| Compound | Space group | Theory | Remark | E_mix (ref. TeS2 and MoS2, both R-3m) [meV atom⁻¹] |
|---|---|---|---|---|
| MoTe3S8 | R-3m, no. 166 | HSE06 | doubtful: it includes the strain energy of another functional's geometry | -2.272 |
| MoTeS4 | P2/m, no. 10 | vdW-DF-cx | doubtful: it includes the strain energy of another functional's geometry | 136.0 |